Simulation summary

| Compound | Case | Theory | Remark | Enthalpy at 298 K relative to the separated reactants [kJ/mol] |
|---|---|---|---|---|
| intermediate in the gas-phase addition of BH₃ to MoOCl₃ to form MoH(BH₂O)Cl₃ | doublet, with both the old and the new bonds | r2SCAN-D4//ωB97X-D3(BJ) | not checked against measurements | -89.3 |
| reactant complex of the gas-phase oxidative addition Ir(MeCp) + CH3OH → IrH(CH3O)(MeCp) | 2S+1 = 3 | ωB97M-V//ωB97X-D3(BJ) | not checked against measurements; strong spin-orbit coupling is left out | -103.7 |
| reactant complex of the gas-phase abstraction MoH2Cp2 + O → MoHCp2 + OH | 2S+1 = 3 | ωB97M-V//ωB97X-D3(BJ) | not checked against measurements | -116.8 |
| pre-reactive complex for the protonolysis reaction GaF₃ + HI → GaF₂I + HF in the gas phase | 2S+1 = 1 | PBE0-D3(BJ)//ωB97X-D3(BJ) | not checked against measurements | -46.8 |
| initial complex formed between RuOF₄ and SiH₂ in the gas phase en route to the insertion product RuO(SiH₂F)F₃ | 2S+1 = 1 | r2SCAN-D4//ωB97X-D3(BJ) | not checked against measurements; spin-contaminated | -274.7 |
| intermediate of the gas-phase reaction Al(CH3)3 + Si(OH)3(Si(OH)3) → Al(Si(OH)3)(CH3)2 + Si(OH)3(CH3) | singlet, whose only reacting bonds are the old Si-Si and the new Si-C; second reactant: a molecular model of an oxygen vacancy, which is an Si-Si bond; surface modeled: silica | ωB97M-V//ωB97X-D3(BJ) | not checked against measurements | -91.3 |
| exit-channel complex of the gas-phase Ir(CH₂CHCH₂)(CO)₃ + BH₃ → IrH(CO)₃ + BH₂CH₂CHCH₂ ligand exchange | 2S+1 = 1 | r2SCAN-D4//ωB97X-D3(BJ) | not checked against measurements | -95.2 |
| product complex of the gas-phase reaction CoCp(CO)2 + SiCl(OSiH3)3 → CoCl(CO)2 + Si(OSiH3)3(cyclo[CHCHCHCHCH]) | singlet; second reactant: a molecular model of a chloride; surface modeled: silica | r2SCAN-D4//ωB97X-D3(BJ) | not checked against measurements | 104.1 |
| the reactant complex of the gas-phase reaction MoO2Br2 + Si(NH2)(OSiH3)3 → MoO2(NHSi(OSiH3)3)Br + HBr | singlet; second reactant: a molecular model of an amino group on oxide; surface modeled: silicon oxynitride | r2SCAN-D4//ωB97X-D3(BJ) | not checked against measurements | -64.6 |
| reactant complex of the gas-phase oxidative addition MoCp(CO)(NO) + H2O → MoHCp(OH)(CO)(NO) | 2S+1 = 1 | PW6B95-D3(BJ)//ωB97X-D3(BJ) (ωB97X-V for some structures) | not checked against measurements | -88.4 |
| reactant complex of the gas-phase oxygen transfer Ni(CO)3 + N2O → NiO(CO)3 + N2 | 2S+1 = 1 | r2SCAN-D4//ωB97X-D3(BJ) | not checked against measurements | -37.0 |
| the product complex of the gas-phase ligand exchange Co(CH2CHCH2)(CO)3 + Zn(C2H5)2 → Co(C2H5)(CO)3 + Zn(CH2CHCH2)(C2H5) | singlet | PBE0-D3(BJ)//ωB97X-D3(BJ) (ωB97X-V for some structures) | not checked against measurements | 24.4 |
| the reactant complex of the gas-phase ligand exchange SnCl4 + AlI3 → SnCl3I + AlClI2 | singlet | PW6B95-D3(BJ)//ωB97X-D3(BJ) | not checked against measurements | -36.5 |
| reactant complex of the gas-phase abstraction Ir(EtCp)(cod) + CH3 → Ir(cyclo[CH2CH2CHCHCH2CHCHCH])(EtCp) + CH4 | doublet; cod: 1,5-cyclooctadiene | PBE0-D3(BJ)//ωB97X-D3(BJ) | not checked against measurements | -6.6 |
| the product complex of the gas-phase abstraction RuCl4 + H → RuCl3 + HCl | doublet | PW6B95-D3(BJ)//ωB97X-D3(BJ) | not checked against measurements; a ground state's spin is unsure; spin-contaminated | -187.9 |
| the reactant complex of the gas-phase oxidative addition RhCl(CO) + N2H4 → Rh(NH2)2Cl(CO) | triplet | r2SCAN-D4//ωB97X-D3(BJ) | not checked against measurements | -110.9 |
| intermediate species in the vapor-phase ligand exchange of NbI₅ with AlCl₃ producing NbClI₄ and AlCl₂I | on the singlet surface, new bonds made with the old ones still present | PW6B95-D3(BJ)//ωB97X-D3(BJ) | not checked against measurements | -101.1 |
| the product complex of the gas-phase ligand exchange SiHCl3 + Al(N(CH3)2)3 → SiHCl2N(CH3)2 + Al(N(CH3)2)2Cl | singlet | ωB97M-V//ωB97X-D3(BJ) | not checked against measurements | -170.5 |
| reactant complex of the gas-phase protolysis WOCl4 + (CH3)3CNH2 → WO((CH3)3CNH)Cl3 + HCl | 2S+1 = 1 | PW6B95-D3(BJ)//ωB97X-D3(BJ) | not checked against measurements | -99.3 |
| product complex of the gas-phase silylation Al(CH3CH(CH3)O)(CH3)2 + Si2H6 → Al(SiH3)(CH3)2 + SiH3OCH(CH3)2 | 2S+1 = 1 | r2SCAN-D4//ωB97X-D3(BJ) | not checked against measurements | -27.2 |
| reactant complex of the gas-phase reaction CH3C(O)OH + SiF(OSiH3)3 → HF + Si(OSiH3)3(OC(O)(CH3)) | singlet; second reactant: a molecular model of a fluoride; surface modeled: silica | ωB97M-V//ωB97X-D3(BJ) | not checked against measurements | -39.4 |
| precursor complex in the gas-phase ligand metathesis of MoCl₅ with SiH₃N(CH₃)₂ yielding Mo(N(CH₃)₂)Cl₄ and SiH₃Cl | in the doublet electronic state | PBE0-D3(BJ)//ωB97X-D3(BJ) | not checked against measurements | -68.6 |
| product complex for the gas-phase silylation reaction MoF₅ + SiH₄ → Mo(SiH₃)F₄ + HF | in the doublet electronic state | PBE0-D3(BJ)//ωB97X-D3(BJ) | not checked against measurements | 37.6 |
| gas-phase reactant complex for MoO₂Br₂ + Si(OH)(NH₂)₃ → MoO(OSi(NH₂)₃)(OH)Br₂ | singlet; second reactant: a molecular model of a silanol on nitride; surface modeled: silicon nitride | r2SCAN-D4//ωB97X-D3(BJ) | not checked against measurements | -78.5 |
| reactant complex of the gas-phase protolysis Ir(EtCp)(cod) + HI → Ir(cod)I + EtCpH | singlet; EtCpH: 1-ethylcyclopentadiene, cod: 1,5-cyclooctadiene | PW6B95-D3(BJ)//ωB97X-D3(BJ) | not checked against measurements | -29.5 |
| the product complex of the gas-phase ligand exchange ZnCl2 + Al(CH3)3 → Zn(CH3)Cl + Al(CH3)2Cl | singlet | ωB97M-V//ωB97X-D3(BJ) | not checked against measurements | -153.1 |
| initial complex formed between Ru(C₆H₆) and HI in the gas phase before the oxidative-addition step that yields RuH(C₆H₆)I | 2S+1 = 3 | ωB97M-V//ωB97X-D3(BJ) (ωB97X-V for some structures) | not checked against measurements | -70.6 |
| exit-channel complex of the protolysis RhCl(CO)₂(g) + HI(g) → RhI(CO)₂(g) + HCl(g) | 2S+1 = 1 | r2SCAN-D4//ωB97X-D3(BJ) | not checked against measurements | -101.5 |
| reactant complex of the gas-phase protolysis Si(CH3)3(N(CH3)2) + HCOOH → Si(CH3)2(N(CH3)2)(OCHO) + CH4 | 2S+1 = 1 | r2SCAN-D4//ωB97X-D3(BJ) | not checked against measurements | -54.0 |
| the reactant complex of the gas-phase reaction CH3CH2SH + Si(OH)3(Si(OH)3) → SiH(OH)3 + Si(OH)3(SCH2CH3) | singlet; second reactant: a molecular model of an oxygen vacancy, which is an Si-Si bond; surface modeled: silica | PW6B95-D3(BJ)//ωB97X-D3(BJ) | not checked against measurements | -27.5 |
| pre-reactive complex for the protonolysis reaction CuCl + N₂H₄ → Cu(NH₂NH) + HCl in the gas phase | 2S+1 = 1 | r2SCAN-D4//ωB97X-D3(BJ) | not checked against measurements | -182.2 |
| the reactant complex of the gas-phase abstraction Ru(cymene)(chd) + H → Ru(cyclo[C(CH(CH3)2)CHCHC(CH2)CHCH])(chd) + H2 | doublet; chd: 1,3-cyclohexadiene, cymene: p-cymene | r2SCAN-D4//ωB97X-D3(BJ) | not checked against measurements | -2.1 |